Computed values

r2SCAN on r2SCAN+rVV10 geometries predicts that an O atom (in C5H9O2; bonded to C, and to Si of the surface) of reacted tBuCOOH (split into C5H9O2 (on Si) and H (on O)) on dried amorphous SiO2 surface with strained, exposed Si and a free OH density of 1.4 nm⁻² (adsorbed at an areal density of 0.69/nm²) (remark: one small patch, and a learned potential made the glass; the surface is metastable, as it has a lower form; other products may be lower) has a Bader charge of O (ground state) of -1.38 e, a Bader charge of O (with the core hole, counting its charge) of -0.79 e and an adsorbate's gain of Bader electrons with the core hole (which overstates the charge transfer) of 0.14.